We ran r2SCAN meta-GGA on CaMg2Pb (space group P4/mmm) (on the lattice of SrMg2Pb) and found that its ⟨d$_{NN}$⟩ is 3.326 Å and its avg. NN distance at the Ca site (14 neighbors) is 3.736 Å.
When Pd$_{2}$GeSi (space group P2$_{1}$/m) is calculated with PET-OMat-S (machine-learned potential), the average volume per atom is 15.9 Å³/atom.
When MoTi (space group Pm$\bar{3}$m) is calculated with DFT (PBEsol), the average volume per atom is 15.3 Å³/atom.
We ran PW91 on Heusler MnNi$_{2}$Ge (space group Fm$\bar{3}$m) and found that its magnetization M is 0.95 Bohr magnetons per atom.
We ran DFT (PBE) on Na4H3F (space group Pm-3m) (+1% uniaxial strain along [110]) and found that its theoretical bandgap is 3.85 eV.
We ran DFT (PBE) on MgZnO$_{2}$ (space group Pmn2$_{1}$) ([010] axis strained uniaxially by +1%) and found that its energy relative to the unstrained structure is 0.244 meV atom⁻¹ and its uniaxial stress (tension positive) is 0.698 GPa.
We ran PBE+U on Eu2MgTi3O9 (space group Fmm2) and found that its largest atomic spin magnetic moment is 6.630 μ_B.
We ran revPBE+D3(BJ) on Hg2SeS (space group P-4m2) (remark: without LO-TO splitting) and found that its maximum zone-center phonon frequency (no LO-TO splitting) is 229 cm⁻¹.
When InAlN$_{2}$ (space group P3m1) is calculated with PBE0@PBE, the theoretical smallest valence-to-conduction band gap at the same k-point is 2.682 eV. Experiment gives Al0.5In0.5N (alloy, wurtzite, P63mc) an optical gap of 2.56 eV (film, sputtered on sapphire, degenerate n-type 10^20-10^21 cm-3, Burstein-Moss shifted).
When B2 rubidium fluoride is calculated with PBE0, the theoretical smallest valence-to-conduction band gap at the same k-point is 8.672 eV. Experimentally, RbF (rock salt, Fm-3m) has a band gap of 10.3 eV (mostly low-temperature values).
When In$_{4}$NP$_{2}$As (space group Amm2) (P = 8 GPa) is calculated with DFT (PBEsol), the electronic density of states near the Fermi level (within about 0.2 eV) is 0.112 states/eV per atom.
We ran MACE-MPA-0 (machine-learned potential) on TiCo6Ge6 (space group P6/mmm) (-2% biaxial strain in the (11-20) plane) and found that its energy relative to the unstrained structure is 12.62 meV atom⁻¹ and its average in-plane stress (tensile positive) is -8.008 GPa.